Crystal & Space group & Case & Method & Remark & Result \\
\hline
CsCNS & No. 62 & - & r²SCAN & - & calculated min. direct gap 4.764 eV \\
LiAlPI & R3m & (11-20) surface, 4.2 Å film & LDA & doubtful: the cells may differ in a second way, such as a distortion that only some of them made, so their differences needn't come from the stated change & electron affinity 3.07 eV \\
HfSn3S8 & Cm & neutral Sn interstitial, 24-atom cell, from the pure elements & PBE+D3(BJ) & doubtful & defect formation energy -0.13 eV \\
In$_2$SiGeO$_7$ & No. 8 & - & PBEsol+D3(BJ) & - & electron band mass 0.29 m0 \\